| crystal | space group | method | calculated band gap E_g [eV] |
|---|---|---|---|
| monoclinic Ba2MoAgO6 | C2/m | SCAN | 0.00 |